Calculated properties

1. triclinic HgTaI<sub>2</sub>Br<sub>5</sub> [#1]: r²SCAN+D4 cell volume per atom 36.9 A^3/atom